Simulation summary

| compound | space group | theory | E_f [eV/atom] |
|---|---|---|---|
| Sb2Se5 | C2/m | rev-vdW-DF2 | -0.1 |